Simulation summary

SeO$_{2}$ [Pmc2$_{1}$, orthorhombic], -1% biaxial strain in the (010) plane / DFT-LDA / hole effective mass (harmonic mean over directions): 2.173 m_e / energy relative to the unstrained structure: 0.781 meV per atom / mean in-plane normal stress in the tension-positive convention: -0.794 GPa
AgPO$_{3}$ [R$\bar{3}$, rhombohedral] / HSE (remark: doubtful) / hole effective mass (harmonic mean over directions): 1.354 m_e
ordered Zr$_{0.5}$Ti$_{0.5}$O$_{2}$ [Pmmm, orthorhombic] / GGA-PBEsol / hole effective mass (harmonic mean over directions): 2.244 m_e
Tl$_{2}$HgSnS$_{4}$ [C2, monoclinic], on the lattice of Cs2HgSnS4 / r²SCAN (remark: doubtful) / hole effective mass (harmonic mean over directions): 1.039 m_e
Sr$_{2}$SiGeH$_{12}$ [R$\bar{3}$m, rhombohedral] / r²SCAN (remark: doubtful) / hole effective mass (harmonic mean over directions): 0.773 m_e
MgBeCd$_{2}$Te$_{4}$ [P3m1, trigonal], on the lattice of MgBeZn2Te4 / GGA-PBEsol / hole effective mass (harmonic mean over directions): 0.332 m_e
GeAl$_{2}$S$_{4}$ [C2/m, monoclinic] / r²SCAN / hole effective mass (harmonic mean over directions): 0.252 m_e
Hf2PtS6 [R-3] / DFT-LDA / hole effective mass (harmonic mean over directions): 0.537 m_e